Mg<sub>5</sub>ZnO<sub>6</sub> [P-6m2]
functional: hybrid DFT (HSE06)
computed electronic band gap: 4.39 eV

Na<sub>2</sub>ScPS<sub>4</sub> [P2/m]
functional: RS-DDH
computed electronic band gap: 1.76 eV

Pb3SnSeTe3 [P4/mmm], +3% biaxial strain in the (001) plane
functional: HISS+SOC
computed electronic band gap: 0.34 eV

Ca2Ga2Se5 [P-3m1]
functional: optPBE-vdW
computed electronic band gap: 0.00 eV

ScNb<sub>2</sub>Zn<sub>6</sub> [P6/mmm]
functional: DFT (LDA)
computed electronic band gap: 0.00 eV

MnCoF<sub>6</sub> [R-3]
functional: LDA+U
remark: not the ground state
computed electronic band gap: 1.05 eV

Zn<sub>2</sub>HfO<sub>4</sub> [C2/m], +1% biaxial strain in the (010) plane, other dimensions held
functional: DD-RSH-CAM+SOC
computed electronic band gap: 6.06 eV

Si<sub>3</sub>Al<sub>5</sub> [Cmmm], on the lattice of Ga3Al5
functional: HISS+SOC
remark: doubtful: it relaxed to a cell whose proportions differ from the given one's by over 8%
computed electronic band gap: 0.00 eV

K2HSCl [P21/m]
functional: DFT (r2SCAN)
computed electronic band gap: 4.11 eV

rhombohedral KNbO3 [R3m], -2% biaxial strain in the (0001) plane
functional: LAK
computed electronic band gap: 2.75 eV

Mo2WN6 [C222]
functional: hybrid DFT (HSE06)
computed electronic band gap: 1.12 eV

Cu<sub>2</sub>In<sub>2</sub>Se<sub>3</sub>S [C2], at 4 GPa
functional: hybrid DFT (HSE06)
computed electronic band gap: 1.10 eV
experimental value: CuInS0.5Se1.5 (alloy, I-42d): band gap = 1.0 eV (film, spray pyrolysis)

SrLa<sub>2</sub>S<sub>2</sub>F<sub>4</sub> [I4/mmm]
functional: HISS+SOC
computed electronic band gap: 3.06 eV

HfZr3C2N2 [Pmmm], on the lattice of HfTi3C2N2
functional: r²SCAN+SOC
computed electronic band gap: 0.00 eV

Cd3BiI3 [Pm]
functional: hybrid DFT (HSE06)
computed electronic band gap: 0.74 eV

ZrTi<sub>3</sub>S<sub>7</sub>Se [P3m1], on the lattice of ZrSn3S7Se
functional: HISS
computed electronic band gap: 1.17 eV